First-principles data

Calculations on NaLiSi4N6 (space group Cm) with HSE06 hybrid DFT (remark: doubtful: it includes the strain energy of another functional's geometry) yield an enthalpy of mixing ΔH_mix from the Cmc21 end members NaSi2N3 and LiSi2N3 of 13.07 meV per atom.